Simulation summary

Formula, Symmetry, experiment, Functional, Result
LaLuCo4, F-43m, -, r2SCAN meta-GGA, density 9.75 g/cm³; cohesive energy 4.53 eV/atom; states at Fermi level 1.04 per eV per atom
NiNbTe₂, Pmna, -, r2SCAN meta-GGA, density 7.09 g/cm³; energy above competing phases -32 meV/atom; cohesive energy 4.40 eV/atom; states at Fermi level 0.52 per eV per atom
tetragonal thallium monoselenide, -, density 8.2 g/cm³ (tetragonal), r²SCAN+rVV10, density 8.32 g/cm³; energy above competing phases -26 meV/atom; cohesive energy 2.90 eV/atom
Sr(IO3)2·H2O, C2/c, -, r2SCAN meta-GGA, density 4.53 g/cm³; energy above competing phases 5 meV/atom; cohesive energy 3.51 eV/atom
Tm4IrHg3, Cmmm, -, r2SCAN meta-GGA, density 13.41 g/cm³; energy above competing phases -13 meV/atom; states at Fermi level 0.50 per eV per atom
Tl3VO4, P63, -, r2SCAN meta-GGA, density 7.02 g/cm³
Ga₃BO₆, Pnma, -, r2SCAN meta-GGA, density 5.72 g/cm³; energy above competing phases 24 meV/atom; cohesive energy 5.37 eV/atom
CoMoBaAs₂, I4̄m2, -, r2SCAN meta-GGA, density 6.86 g/cm³; energy above competing phases 67 meV/atom; cohesive energy 4.23 eV/atom; states at Fermi level 0.52 per eV per atom
YFeCo, Imma, -, r2SCAN meta-GGA, density 7.00 g/cm³; energy above competing phases 72 meV/atom; cohesive energy 4.58 eV/atom; states at Fermi level 0.51 per eV per atom
Tc₂O₇ (technetium heptoxide), Pbca, density 3.5 g/cm³, r²SCAN+rVV10, density 3.91 g/cm³; energy above competing phases -77 meV/atom; cohesive energy 5.08 eV/atom
NaLuSn, F-43m, -, r2SCAN meta-GGA, density 5.74 g/cm³; energy above competing phases 179 meV/atom; cohesive energy 3.22 eV/atom
AlTaSc₂C₂, P6₃/mmc, -, DFT (PBEsol), density 6.12 g/cm³; states at Fermi level 0.43 per eV per atom
AlSbO₃, P3̄1m, -, r²SCAN+rVV10, density 3.70 g/cm³; cohesive energy 5.41 eV/atom
NO₂Cl (nitryl chloride), P2₁, -, optB86b-vdW, density 1.87 g/cm³
V2O5, Imm2, "V2O5 (Pmmn): density 3.352 g/cm³ (295.75 K, pyknometry), cohesive energy 5.56 eV per atom", r2SCAN meta-GGA, density 3.37 g/cm³; energy above competing phases 9 meV/atom; cohesive energy 5.83 eV/atom
Na₂BeC₂O₆, C2, -, r2SCAN meta-GGA, density 2.29 g/cm³; energy above competing phases -13 meV/atom; cohesive energy 5.45 eV/atom
KPd3Bi2, P6/mmm, -, r2SCAN meta-GGA, density 8.94 g/cm³; cohesive energy 3.21 eV/atom; states at Fermi level 0.531 per eV per atom
PtPdSr₆, R3̄, -, r2SCAN meta-GGA, density 3.98 g/cm³; energy above competing phases 9 meV/atom; cohesive energy 3.03 eV/atom; states at Fermi level 0.67 per eV per atom
B20 AlPd, -, "AlPd (rhombohedral, R-3): density 7.75 g/cm³ (298 K, X-ray density, X-ray diffraction)", r2SCAN meta-GGA, density 7.71 g/cm³; energy above competing phases -93 meV/atom; cohesive energy 4.78 eV/atom; states at Fermi level 0.26 per eV per atom
Cr₂ZnHgO₈, C2/m, -, r2SCAN meta-GGA, density 5.14 g/cm³; energy above competing phases -1 meV/atom; cohesive energy 4.19 eV/atom
CsHSO4, P21/m, CsHSO4 (P21/c): density 3.35 g/cm³, r²SCAN+rVV10, density 3.53 g/cm³; energy above competing phases 10 meV/atom; cohesive energy 4.22 eV/atom
IrLa₂I₂, P3̄m1, -, r²SCAN+rVV10, density 6.95 g/cm³; cohesive energy 5.11 eV/atom; states at Fermi level 0.626 per eV per atom
Rb2AgSbCl6, Fm-3m, -, r²SCAN+rVV10, density 3.48 g/cm³; cohesive energy 3.07 eV/atom
GaBrCl, C2/m, -, r²SCAN+D4, density 3.51 g/cm³; energy above competing phases 0 meV/atom
ZnHg₂Tm, Fm3̄m, -, DFT (PBEsol), density 13.10 g/cm³; states at Fermi level 0.28 per eV per atom
ScNa₃Cl₆, R3̄, -, r2SCAN meta-GGA, density 2.13 g/cm³; energy above competing phases 6 meV/atom; cohesive energy 3.75 eV/atom
Sc3TaN4, Pm-3m, -, r2SCAN meta-GGA, density 7.04 g/cm³; cohesive energy 6.87 eV/atom; states at Fermi level 0.195 per eV per atom
TcTiHf, Cmcm, -, r2SCAN meta-GGA, density 10.33 g/cm³; cohesive energy 6.19 eV/atom; states at Fermi level 0.734 per eV per atom
KTaO₄H₂, P31m, -, r2SCAN meta-GGA, density 5.07 g/cm³; cohesive energy 5.28 eV/atom
CaSrIBr₃, P2₁/c, -, r²SCAN+rVV10, density 4.18 g/cm³; energy above competing phases 25 meV/atom; cohesive energy 3.91 eV/atom
InTlLi₂, Fm3̄m, -, DFT (PBEsol), density 7.17 g/cm³; states at Fermi level 0.31 per eV per atom
rhombohedral germanium telluride, -, "density 6.2 g/cm³ (approximate), cohesive energy 589 kJ/mol (heats of formation)", r²SCAN+rVV10, density 6.12 g/cm³; cohesive energy 3.33 eV/atom